We ran PBEsol+DMFT on Mn1 Ni1 Pd1 (C2/m, monoclinic) (at 5 GPa) and found that its largest persistent d-electron local moment in the paramagnet is 3.766 μB and its maximum instantaneous local moment of a d shell is 3.883 μB.

When Fe1 Mn2 Ni1 O6 (R3, rhombohedral) is calculated with vdW-DF-C09 (remark: not the ground state), the electronic density of states near the Fermi level (within about 0.2 eV) is 0.570 states/eV per atom, the electron spin polarization in an energy window around EF is -86.11 % and the maximum local spin moment is 3.764 μB.

We ran MACE-MPA-0+D3(BJ) (machine-learned potential) on Cd2 S1 Se1 Te2 Zn2 (Amm2, orthorhombic) (-1.6% biaxial strain in the (001) plane) and found that its atomic volume is 27.3 Å³/atom.

We ran DFT (PBEsol) on Ca2 S1 Sb2 Sr2 (I4/mmm, tetragonal) (+6.75% shear strain between [001] and [110]) and found that its electron effective mass m* is 0.24 m_0.

We ran DFT-LDA on Hf3VCo4 (P4/mmm) (remark: doubtful) and found that its polycrystalline shear modulus in the Voigt-Reuss-Hill approximation is 38.72 GPa, its isotropic Young's modulus in the Voigt–Reuss–Hill (VRH) scheme is 109.2 GPa, its C11 is 238.4 GPa, its C12 is 185.2 GPa, its C13 is 181.0 GPa and its C33 is 263.4 GPa.

When Ag2 Ge1 S1 Se2 (Cmc2₁, orthorhombic) is calculated with HSE06 hybrid DFT, the calculated bandgap is 1.09 eV.

When As3 S1 Sc4 (Cmmm, orthorhombic) is calculated with r2SCAN+D3(BJ), the electronic density of states near the Fermi level (within about 0.2 eV) is 0.224 states/eV per atom.

We ran r2SCAN meta-GGA on F6 Ge1 Zr1 (Cmme, orthorhombic) and found that its ΔHf is -3.34 eV atom⁻¹.